Relaxed structures from a DFT study of interstitial Ni at the P core of the 90° Shockley partial in GaP (F-43m)

They can include metastable forms and reference structures, such as a clean host or a free molecule. Learned potentials proposed many of the starting structures, and made any amorphous part.

The defect in the dipole's cell (Ga288NiP288), relaxed in r2SCAN:
577
Lattice="18.8726 -18.9398 0.0166 21.1277 18.9398 -0.0294 0 0 15.4207" pbc="T T T"
Ga 21.85 -15.377 0.012
P 15.076 -13.013 0.011
P 21.752 -13.014 0.008
Ga 17.309 -12.22 0.011
P 10.559 -9.86 0.019
P 17.278 -9.854 0.008
Ga 19.51 -9.07 0.007
P 19.545 -6.706 0.007
P 26.161 -6.717 0.003
Ga 28.378 -5.963 0.025
Ga 8.265 -5.873 0.015
Ga 21.772 -5.916 0.004
P 34.841 -3.659 0.001
P 21.892 -3.551 0.003
P 28.446 -3.594 0.024
P 8.176 -3.514 0.012
Ga 3.657 -2.753 0.013
Ga 17.496 -2.755 0.001
Ga 24.119 -2.756 -0.001
P 17.833 -0.406 0
Ga 1.054 0.4 0.014
Ga 7.592 0.392 0.048
P 34.1 2.707 0.013
P 20.33 2.76 -0.003
P 13.812 2.886 -0.009
Ga 16.002 3.607 -0.001
Ga 22.566 3.563 -0.004
Ga 36.319 3.563 -0.005
P 29.435 5.846 0.018
P 16.073 5.949 0.005
P 22.68 5.924 -0.003
Ga 18.278 6.721 -0.002
Ga 24.918 6.709 0.003
Ga 31.679 6.685 -0.005
P 11.669 9.049 -0.011
P 18.297 9.073 0.002
P 24.955 9.074 -0.002
Ga 13.876 9.813 0.023
Ga 20.505 9.868 -0.006
Ga 27.19 9.871 0.011
P 20.465 12.229 -0.01
P 27.164 12.238 -0.007
Ga 16.052 12.936 -0.003
Ga 22.679 13.022 -0.013
P 22.568 15.382 -0.022
Ga 18.13 16.146 -0.017
P 3.299 -0.399 0.066
Ga 29.408 3.445 0.052
P 13.85 12.162 0.064
Ga 30.673 -2.908 0.242
Ga 13.387 0.587 0.232
P 31.308 -0.644 0.86
Ga 11.163 0.584 1.292
P 33.38 -0.623 1.691
P 11.772 -3.427 1.788
P 10.552 2.829 1.824
P 16.334 -16.17 1.94
Ga 18.55 -15.368 1.942
P 18.432 -13.01 1.936
P 25.043 -12.983 1.913
Ga 13.916 -12.252 1.938
Ga 20.65 -12.223 1.934
P 13.911 -9.865 1.932
P 20.615 -9.863 1.931
P 27.219 -9.863 1.916
Ga 16.157 -9.068 1.937
Ga 22.829 -9.07 1.931
Ga 29.44 -9.146 1.93
Ga 9.441 -9.025 1.949
P 29.434 -6.811 1.938
P 16.196 -6.695 1.94
P 22.858 -6.711 1.93
P 9.451 -6.63 1.937
Ga 18.443 -5.914 1.935
Ga 25.075 -5.938 1.928
Ga 11.711 -5.813 1.873
P 25.168 -3.575 1.923
P 4.824 -3.527 1.948
P 18.569 -3.548 1.94
Ga 27.381 -2.822 1.939
Ga 14.123 -2.696 1.903
Ga 20.815 -2.749 1.927
P 27.71 -0.461 1.87
P 21.136 -0.395 1.91
Ga 23.395 0.407 1.863
Ga 37.771 0.412 1.899
P 4.074 2.763 1.921
P 17.039 2.76 1.927
P 23.694 2.76 1.909
Ga 32.843 3.429 1.929
Ga 25.975 3.526 1.913
Ga 6.243 3.61 1.889
Ga 19.251 3.557 1.927
Ga 12.714 3.669 1.897
P 32.795 5.835 1.916
P 19.359 5.918 1.926
P 26.054 5.899 1.921
P 12.763 5.996 1.924
Ga 8.37 6.738 1.873
Ga 14.978 6.715 1.931
Ga 21.577 6.718 1.925
P 14.985 9.058 1.947
P 21.612 9.081 1.924
P 28.337 9.062 1.932
Ga 17.188 9.84 1.932
Ga 23.837 9.876 1.924
P 17.152 12.192 1.934
P 23.811 12.241 1.919
Ga 19.348 13 1.921
Ga 26.04 13.049 1.923
P 19.239 15.359 1.91
Ga 21.43 16.169 1.905
P 21.117 18.53 1.908
Ga 31.634 -6.075 2.045
Ga 33.771 -2.949 1.952
Ga 7.058 -2.682 1.979
P 14.636 -0.382 1.976
Ga 4.449 0.407 1.979
Ga 16.832 0.396 1.951
Ga 28.314 6.668 1.953
P 6.735 -0.328 2.099
P 30.488 2.654 2.053
P 31.603 -3.742 2.183
Ga 29.859 0.369 2.4
P 11.315 -0.349 3.52
Ga 26.602 0.382 3.747
Ga 34.337 0.385 3.724
Ga 26.118 -9.115 3.848
P 12.814 -6.63 3.833
Ga 24.117 -2.767 3.846
Ga 10.756 -2.641 3.768
P 24.392 -0.408 3.82
P 36.621 -0.415 3.769
Ga 1.078 0.405 3.844
P 34.058 2.734 3.837
P 13.74 2.765 3.813
P 20.345 2.761 3.849
P 7.282 2.887 3.838
Ga 15.945 3.545 3.847
Ga 22.586 3.56 3.839
Ga 36.306 3.554 3.826
Ga 9.479 3.654 3.769
P 22.694 5.926 3.846
P 9.467 5.993 3.795
Ga 11.672 6.74 3.85
Ga 24.935 6.716 3.846
P 24.976 9.091 3.846
P 20.457 12.216 3.849
P 27.22 12.291 3.844
Ga 22.669 13.013 3.844
P 22.554 15.372 3.836
Ga 18.135 16.166 3.832
P 19.656 -16.174 3.867
Ga 21.861 -15.377 3.869
P 15.072 -13.022 3.861
P 21.749 -13.02 3.861
Ga 17.307 -12.227 3.861
Ga 23.952 -12.23 3.855
P 10.56 -9.864 3.87
P 17.28 -9.863 3.86
P 23.91 -9.877 3.856
Ga 19.511 -9.076 3.859
Ga 12.795 -9.023 3.852
P 26.118 -6.775 3.855
P 19.549 -6.713 3.857
Ga 28.338 -6.095 3.863
Ga 15.081 -5.871 3.865
Ga 21.773 -5.917 3.855
Ga 8.338 -5.768 3.87
P 28.33 -3.773 3.851
P 21.892 -3.556 3.851
P 34.857 -3.637 3.892
P 15.178 -3.502 3.874
P 8.358 -3.356 3.874
Ga 3.635 -2.762 3.865
Ga 17.468 -2.738 3.864
P 3.303 -0.404 3.864
P 17.823 -0.39 3.914
Ga 13.526 0.386 3.886
Ga 20.074 0.404 3.865
P 27.075 2.715 3.866
P 16.043 5.906 3.859
P 29.428 5.861 3.911
Ga 18.254 6.693 3.853
Ga 31.681 6.679 3.851
P 11.666 9.075 3.857
P 18.284 9.051 3.857
Ga 13.888 9.791 3.887
Ga 20.492 9.856 3.852
Ga 27.218 9.901 3.852
P 13.877 12.124 3.929
Ga 16.056 12.948 3.872
Ga 29.404 3.473 3.974
Ga 30.448 -2.934 4.098
Ga 7.728 0.581 4.098
P 29.871 -0.623 4.646
Ga 9.947 0.576 5.163
P 27.798 -0.609 5.518
P 33.445 -0.465 5.684
Ga 37.742 0.403 5.708
P 10.521 2.822 5.68
Ga 12.722 3.575 5.749
Ga 8.374 6.73 5.738
P 21.126 18.541 5.738
P 16.309 -16.175 5.785
Ga 18.535 -15.378 5.791
P 18.424 -13.017 5.791
P 25.041 -12.982 5.796
Ga 13.952 -12.21 5.789
Ga 20.645 -12.231 5.79
P 20.608 -9.869 5.788
P 27.222 -9.864 5.776
P 13.928 -9.838 5.777
Ga 16.171 -9.057 5.785
Ga 22.822 -9.079 5.782
Ga 29.436 -9.125 5.802
Ga 9.441 -9.025 5.796
P 29.433 -6.788 5.81
P 16.208 -6.693 5.78
P 22.846 -6.723 5.784
P 9.45 -6.632 5.796
Ga 25.062 -5.966 5.783
Ga 18.453 -5.913 5.784
Ga 11.708 -5.814 5.779
P 4.802 -3.553 5.784
P 18.58 -3.553 5.779
P 25.132 -3.611 5.782
P 11.759 -3.424 5.777
Ga 27.341 -2.919 5.761
Ga 20.824 -2.754 5.779
Ga 33.738 -2.835 5.792
Ga 7.021 -2.696 5.783
Ga 14.081 -2.676 5.823
P 21.149 -0.401 5.783
Ga 4.294 0.399 5.823
Ga 16.677 0.404 5.833
Ga 23.375 0.418 5.76
P 4.068 2.767 5.785
P 17.016 2.757 5.78
P 23.676 2.769 5.774
Ga 19.24 3.547 5.77
Ga 32.93 3.546 5.802
Ga 6.247 3.61 5.788
Ga 25.943 3.55 5.765
P 12.752 5.931 5.764
P 19.354 5.911 5.778
P 26.044 5.917 5.781
P 32.846 5.913 5.777
Ga 14.961 6.691 5.791
Ga 21.574 6.709 5.771
Ga 28.297 6.702 5.812
P 14.979 9.039 5.814
P 21.61 9.072 5.776
P 28.33 9.084 5.788
Ga 17.186 9.824 5.787
Ga 23.835 9.865 5.772
P 17.158 12.176 5.79
P 23.803 12.228 5.769
Ga 19.348 13.006 5.776
Ga 26.03 13.03 5.765
P 19.237 15.369 5.766
Ga 21.432 16.177 5.763
Ga 31.641 -6.058 5.863
P 31.613 -3.717 5.94
P 6.481 -0.382 5.857
P 14.384 -0.324 5.942
P 30.692 2.705 5.918
Ga 31.306 0.412 6.182
P 9.795 -0.373 7.372
Ga 10.403 -2.664 7.616
P 24.525 -0.41 7.628
Ga 26.821 0.376 7.578
Ga 34.54 0.379 7.577
Ga 9.495 3.627 7.624
P 19.644 -16.175 7.722
Ga 21.849 -15.377 7.723
P 15.08 -13.007 7.719
P 21.751 -13.015 7.718
Ga 17.312 -12.217 7.72
Ga 23.948 -12.191 7.711
P 10.56 -9.853 7.726
P 17.28 -9.852 7.718
P 23.922 -9.841 7.711
Ga 19.511 -9.069 7.716
Ga 26.139 -9.076 7.703
Ga 12.805 -9.045 7.708
P 12.842 -6.668 7.687
P 19.546 -6.705 7.716
P 26.159 -6.721 7.712
Ga 28.376 -5.972 7.73
Ga 8.266 -5.872 7.724
Ga 15.103 -5.897 7.71
Ga 21.773 -5.916 7.713
P 21.893 -3.551 7.71
P 28.439 -3.606 7.722
P 34.831 -3.645 7.71
P 8.176 -3.513 7.723
P 15.227 -3.538 7.706
Ga 3.658 -2.753 7.725
Ga 17.496 -2.754 7.71
Ga 24.121 -2.759 7.702
P 17.831 -0.406 7.71
P 36.743 -0.419 7.663
Ga 1.053 0.4 7.731
Ga 20.06 0.404 7.693
P 27.096 2.725 7.676
P 34.092 2.724 7.71
P 7.335 2.776 7.694
P 20.322 2.76 7.7
P 13.812 2.886 7.702
Ga 16.002 3.607 7.71
Ga 22.555 3.565 7.689
Ga 36.317 3.57 7.696
P 16.073 5.949 7.718
P 22.678 5.925 7.703
P 29.432 5.861 7.735
P 9.463 5.968 7.661
Ga 11.674 6.711 7.69
Ga 18.278 6.72 7.709
Ga 24.916 6.712 7.702
Ga 31.68 6.695 7.705
P 11.668 9.051 7.703
P 18.298 9.072 7.716
P 24.954 9.077 7.704
Ga 13.876 9.814 7.741
Ga 20.505 9.868 7.705
Ga 27.188 9.875 7.71
P 20.466 12.229 7.704
P 27.164 12.241 7.7
Ga 16.047 12.945 7.708
Ga 22.68 13.022 7.699
P 22.569 15.382 7.692
Ga 18.123 16.152 7.694
P 3.299 -0.399 7.78
Ga 7.593 0.392 7.759
Ga 29.403 3.462 7.792
P 13.849 12.164 7.787
Ga 30.664 -2.921 7.92
Ga 13.387 0.587 7.943
P 31.296 -0.626 8.372
Ga 11.164 0.584 9.003
P 33.324 -0.592 9.352
P 11.773 -3.425 9.498
P 10.553 2.83 9.535
P 16.328 -16.167 9.646
P 18.431 -13.011 9.646
P 25.043 -12.981 9.624
Ga 13.932 -12.233 9.648
Ga 20.649 -12.224 9.645
P 13.918 -9.852 9.643
P 20.614 -9.864 9.642
P 27.22 -9.859 9.627
Ga 16.163 -9.06 9.648
Ga 22.828 -9.072 9.642
Ga 29.44 -9.136 9.643
P 22.855 -6.715 9.64
P 9.452 -6.627 9.648
Ga 18.446 -5.911 9.645
Ga 25.07 -5.946 9.638
Ga 11.712 -5.811 9.583
P 25.154 -3.586 9.631
P 18.571 -3.547 9.649
Ga 27.367 -2.854 9.642
Ga 33.743 -2.916 9.648
Ga 14.125 -2.696 9.614
Ga 20.818 -2.749 9.636
P 27.669 -0.5 9.566
P 21.139 -0.396 9.617
Ga 23.399 0.403 9.569
Ga 37.75 0.413 9.61
P 4.074 2.764 9.632
P 17.039 2.759 9.637
P 23.66 2.759 9.607
Ga 25.92 3.534 9.596
Ga 32.864 3.476 9.634
Ga 6.244 3.611 9.6
Ga 19.25 3.556 9.636
Ga 12.715 3.669 9.608
P 19.36 5.916 9.637
P 26.045 5.905 9.624
P 32.816 5.868 9.622
P 12.764 5.997 9.636
Ga 8.37 6.741 9.585
Ga 14.978 6.717 9.645
Ga 21.577 6.717 9.633
Ga 28.297 6.7 9.644
P 21.613 9.08 9.634
P 28.332 9.083 9.638
Ga 17.188 9.843 9.643
Ga 23.838 9.877 9.632
P 17.149 12.197 9.644
P 23.812 12.242 9.629
Ga 19.345 13.003 9.632
Ga 26.041 13.049 9.633
P 19.233 15.363 9.62
Ga 21.426 16.171 9.616
P 21.103 18.531 9.619
Ga 18.546 -15.369 9.65
Ga 9.443 -9.021 9.658
P 29.43 -6.799 9.652
P 16.199 -6.69 9.651
P 4.826 -3.527 9.659
Ga 7.059 -2.682 9.69
P 14.637 -0.382 9.687
Ga 4.45 0.408 9.691
Ga 16.833 0.396 9.662
P 14.984 9.06 9.662
Ga 31.623 -6.042 9.758
P 6.735 -0.327 9.81
P 30.548 2.687 9.758
P 31.574 -3.696 9.897
Ga 29.829 0.314 9.869
P 11.317 -0.349 11.231
Ga 34.28 0.395 11.446
P 12.815 -6.628 11.544
Ga 10.757 -2.641 11.479
P 24.397 -0.407 11.528
P 36.584 -0.412 11.475
Ga 26.614 0.381 11.465
P 26.991 2.734 11.549
P 34.057 2.745 11.545
P 13.742 2.764 11.524
P 7.283 2.889 11.548
Ga 29.236 3.612 11.542
Ga 36.306 3.553 11.537
Ga 9.48 3.656 11.48
P 9.468 5.996 11.506
P 22.552 15.372 11.544
Ga 18.121 16.172 11.538
P 19.653 -16.174 11.576
Ga 21.859 -15.376 11.579
P 15.074 -13.021 11.572
P 21.749 -13.019 11.572
Ga 17.308 -12.227 11.573
Ga 23.953 -12.227 11.566
P 10.562 -9.859 11.582
P 17.281 -9.862 11.571
P 23.912 -9.874 11.567
Ga 19.511 -9.075 11.57
Ga 26.121 -9.107 11.559
Ga 12.799 -9.019 11.564
P 26.122 -6.764 11.567
P 19.549 -6.712 11.568
Ga 28.341 -6.07 11.58
Ga 15.083 -5.87 11.576
Ga 21.774 -5.917 11.566
Ga 8.339 -5.768 11.582
P 28.33 -3.742 11.574
P 21.893 -3.555 11.562
P 34.839 -3.622 11.589
P 15.18 -3.501 11.584
P 8.359 -3.356 11.585
Ga 3.634 -2.762 11.575
Ga 24.117 -2.766 11.559
Ga 17.471 -2.738 11.575
P 3.299 -0.404 11.573
P 17.826 -0.391 11.624
Ga 1.073 0.405 11.552
Ga 13.527 0.386 11.597
Ga 20.079 0.402 11.576
P 20.34 2.76 11.56
Ga 15.949 3.544 11.559
Ga 22.576 3.56 11.551
P 16.045 5.905 11.569
P 22.692 5.926 11.556
P 29.423 5.928 11.616
Ga 11.672 6.744 11.56
Ga 18.256 6.693 11.563
Ga 24.93 6.72 11.554
Ga 31.708 6.687 11.562
P 11.665 9.08 11.568
P 18.285 9.051 11.565
P 24.975 9.093 11.556
Ga 13.884 9.807 11.596
Ga 20.494 9.855 11.562
Ga 27.215 9.907 11.566
P 13.866 12.145 11.638
P 20.457 12.217 11.558
P 27.22 12.294 11.555
Ga 16.048 12.961 11.576
Ga 22.67 13.013 11.554
Ga 30.428 -2.842 11.822
Ga 7.729 0.582 11.809
Ni 30.222 1.522 11.753
P 29.857 -0.54 12.535
Ga 9.948 0.577 12.873
P 27.757 -0.592 13.279
P 33.441 -0.486 13.432
Ga 37.728 0.401 13.412
P 10.522 2.823 13.39
Ga 8.374 6.733 13.449
P 21.118 18.541 13.444
P 16.307 -16.176 13.497
Ga 18.533 -15.38 13.502
P 18.423 -13.019 13.503
P 25.042 -12.98 13.506
Ga 13.951 -12.214 13.499
Ga 20.644 -12.231 13.501
P 20.608 -9.87 13.499
P 27.222 -9.86 13.487
P 13.928 -9.841 13.488
Ga 16.17 -9.059 13.496
Ga 22.822 -9.079 13.493
Ga 29.436 -9.117 13.513
Ga 9.442 -9.026 13.511
P 29.431 -6.777 13.523
P 16.208 -6.694 13.491
P 22.845 -6.723 13.496
P 9.45 -6.632 13.508
Ga 25.06 -5.964 13.496
Ga 18.452 -5.914 13.495
Ga 11.708 -5.814 13.491
P 4.801 -3.553 13.495
P 18.58 -3.553 13.491
P 25.127 -3.611 13.498
P 11.76 -3.424 13.488
Ga 27.331 -2.906 13.491
Ga 20.825 -2.754 13.491
Ga 33.743 -2.841 13.511
Ga 7.02 -2.696 13.493
Ga 14.082 -2.676 13.534
P 21.152 -0.402 13.495
Ga 4.294 0.399 13.53
Ga 16.679 0.403 13.544
Ga 23.381 0.413 13.475
P 4.067 2.767 13.494
P 17.02 2.757 13.493
P 23.663 2.767 13.488
Ga 19.244 3.546 13.486
Ga 32.937 3.527 13.52
Ga 6.246 3.612 13.497
Ga 12.723 3.575 13.458
Ga 25.917 3.56 13.487
P 12.752 5.931 13.473
P 19.355 5.91 13.49
P 26.036 5.923 13.492
P 32.847 5.9 13.491
Ga 14.961 6.693 13.498
Ga 21.576 6.708 13.485
Ga 28.284 6.713 13.542
P 14.979 9.042 13.517
P 21.61 9.071 13.487
P 28.328 9.091 13.503
Ga 17.185 9.827 13.493
Ga 23.836 9.864 13.485
P 17.155 12.179 13.492
P 23.803 12.227 13.479
Ga 19.346 13.007 13.483
Ga 26.03 13.029 13.478
P 19.233 15.37 13.468
Ga 21.428 16.177 13.47
Ga 31.632 -6.027 13.573
P 6.481 -0.382 13.566
P 31.599 -3.68 13.653
P 14.385 -0.324 13.653
P 30.752 2.608 13.663
Ga 31.343 0.359 14.111
P 9.794 -0.373 15.081
Ga 10.402 -2.665 15.326
Ga 26.818 0.385 15.31
Ga 34.555 0.362 15.307
Ga 9.495 3.626 15.333
P 19.644 -16.175 15.431
Ga 23.948 -12.19 15.421
P 23.923 -9.839 15.422
Ga 26.14 -9.073 15.414
Ga 12.803 -9.049 15.419
P 12.842 -6.672 15.398
Ga 15.101 -5.899 15.421
P 15.227 -3.539 15.416
P 24.524 -0.407 15.354
P 36.757 -0.425 15.38
Ga 20.062 0.404 15.405
P 27.096 2.731 15.376
P 7.334 2.776 15.403
P 9.463 5.968 15.37
Ga 11.674 6.71 15.398
